Computed values

Mo(111) with adsorbed CH3NCH was studied in rev-vdW-DF2, where its net atoms-in-molecules (AIM) charge of the adsorbate equals -1.10 e, its Δφ on adsorption at 1.2 nm² per adsorbate equals -0.40 eV and its highest harmonic wavenumber of the adsorbate equals 3030 cm^-1.
Ru(CO)(ads) on CO-precovered Ru(0001) with a CO areal density of 7.9 × 10^14 cm⁻² (cell cross-section 1.02 nm^2) was studied in rev-vdW-DF2 (remark: an adsorbed state may be short-lived), where its net atoms-in-molecules (AIM) charge of the adsorbate equals -0.09 e, its adsorption-induced work function change equals 0.02 eV and its highest harmonic wavenumber of the adsorbate equals 1800 cm^-1.
Me2S2 adsorbed on α-cristobalite SiO2(101) with 4.9 single silanols per nm² (adsorbed as the whole molecule, 0.61 per square nanometre) was studied in r2SCAN+rVV10, where its net QTAIM charge of the adsorbate equals 0.09 e and its adsorption-induced vacuum level shift equals -0.50 eV.